{"compound": "a-InGaZnO (In:Ga:Zn = 5:1:6)", "system": "Zn atom (neighbours O at 1.95, 1.97 and 1.98 Å; H at 1.66 Å; nearest metal Zn at 2.92 Å; 1.66 Å from the defect) at an O vacancy holding two H (charge +2; as one H on metal and a hydroxyl; the missing O was bonded to 1 In and 2 Zn; nearest metals Zn at 1.9 Å, Zn at 2.0 Å, In at 2.2 Å, Zn at 2.7 Å and Zn at 3.1 Å)", "method": "HSE06 ΔSCF on r2SCAN geometries", "remark": "not checked against measurements; a learned potential made the glass; without the cell's charged background, about 0.2 eV higher per unit of positive charge", "zinc 2p core-level binding energy minus its mean value in the film without defects [eV]": 0.05}
{"compound": "amorphous InZnO_x (In/Zn = 1/3)", "system": "Zn atom (with a share of the trapped electrons; neighbours O at 1.98, 2.03 and 2.08 Å; nearest metal Zn at 2.49 Å; 2.49 Å from the defect) at interstitial H (charge -1; as a hydroxyl; nearest metals Zn at 2.2 Å, Zn at 2.4 Å, Zn at 2.5 Å, Zn at 2.5 Å and Zn at 2.6 Å)", "method": "LAK ΔSCF on r2SCAN geometries", "remark": "not checked against measurements; a learned potential made the glass; it may ionize in a larger cell; metals trap two of the electrons, and in HSE06 such forms are almost never as stable as charge +1; without the cell's charged background, about 0.2 eV higher per unit of positive charge", "zinc 2p core-level binding energy minus its mean value in the film without defects [eV]": 0.15}
{"compound": "a-InGaZnO (In:Ga:Zn = 1:1:2)", "system": "Zn atom (neighbours O at 1.88, 2.06 and 2.07 Å; H at 1.61 Å; nearest metal Zn at 2.76 Å; 1.61 Å from the defect) at an O vacancy holding two H (charge 0; as two H on metals; the missing O was bonded to 1 In, 1 Ga and 2 Zn; nearest metals In at 2.1 Å, Zn at 2.1 Å, Zn at 2.1 Å, Ga at 2.5 Å and Zn at 3.4 Å)", "method": "HSE06 ΔSCF on r2SCAN geometries", "remark": "not checked against measurements; a learned potential made the glass", "zinc 2p core-level binding energy minus its mean value in the film without defects [eV]": 0.17}
{"compound": "amorphous In-Ga-Zn oxide (In:Ga:Zn = 2:3:1)", "system": "Zn atom (neighbours O at 1.93, 1.95 and 2.18 Å; H at 1.60 Å; nearest metal Zn at 2.82 Å; 1.6 Å from the defect) at interstitial H (charge -1; as H on metal; nearest metals Zn at 1.6 Å, Zn at 1.8 Å, In at 2.6 Å, Ga at 3.1 Å and Ga at 3.4 Å)", "method": "r2SCAN ΔSCF", "remark": "not checked against measurements; a learned potential made the glass; usually not the lowest form at this charge; includes a lasting rearrangement of the glass; without the cell's charged background, about 0.2 eV higher per unit of positive charge", "zinc 2p core-level binding energy minus its mean value in the film without defects [eV]": 0.70}
{"compound": "amorphous In-Ga-Zn oxide (In:Ga:Zn = 2:1:3)", "system": "Zn atom (neighbours O at 1.91, 1.92 and 2.09 Å; H at 1.67 Å; nearest metal Zn at 2.69 Å; 1.67 Å from the defect) at interstitial H (charge -1; as H on metal; nearest metals Zn at 1.7 Å, Zn at 1.7 Å, Zn at 2.5 Å, Zn at 2.7 Å and In at 3.0 Å)", "method": "HSE06 ΔSCF on r2SCAN geometries", "remark": "not checked against measurements; a learned potential made the glass; usually not the lowest form at this charge; includes a lasting rearrangement of the glass; without the cell's charged background, about 0.2 eV higher per unit of positive charge", "zinc 2p core-level binding energy minus its mean value in the film without defects [eV]": 0.21}
{"compound": "amorphous InZnO_x (In/Zn = 2/1)", "system": "nearest metal to an H on metal at two interstitial H from a split H2 (charge 0)", "method": "HSE06 ΔSCF on r2SCAN geometries", "remark": "not checked against measurements; a learned potential made the glass", "Zn 2p BE shift vs. the defect-free film's Zn mean (average of 4 Zn sites) [eV]": 0.17, "minimum Zn 2p core-level shift (CLS) across 4 Zn sites, referenced to the mean Zn binding energy in the defect-free film [eV]": 0.02, "Zn 2p core-level binding energy shift relative to the Zn average in the defect-free film (maximum over 4 sites where the atom is Zn) [eV]": 0.44, "1σ width of the Zn 2p core-level shift (CLS) distribution for the 4 sites where that species is Zn [eV]": 0.18}
{"compound": "amorphous GaZnO_x (Ga/Zn = 1/5)", "system": "Zn atom (with a share of the trapped electrons; neighbours O at 1.97, 2.02 and 2.02 Å; nearest metal Zn at 2.32 Å; 2.17 Å from the defect) at an O vacancy holding one H (charge -1; as H on metal; the missing O was bonded to 5 Zn; nearest metals Zn at 2.0 Å, Zn at 2.0 Å, Zn at 2.2 Å, Zn at 2.4 Å and Zn at 2.5 Å)", "method": "r2SCAN ΔSCF", "remark": "not checked against measurements; a learned potential made the glass; it may ionize in a larger cell; metals trap two of the electrons, and in HSE06 such forms are almost never as stable as charge +1; without the cell's charged background, about 0.2 eV higher per unit of positive charge", "zinc 2p core-level binding energy minus its mean value in the film without defects [eV]": -0.61}
{"compound": "a-InGaZnO (In:Ga:Zn = 1:2:1)", "system": "Zn atom (neighbours O at 1.93, 1.94, 1.95 and 1.97 Å; nearest metal Ga at 3.10 Å), defect-free, quenched sample 6", "method": "HSE06 ΔSCF on r2SCAN geometries", "remark": "not checked against measurements; a learned potential made the glass", "zinc 2p core-level binding energy minus its mean value in the film without defects [eV]": -0.45}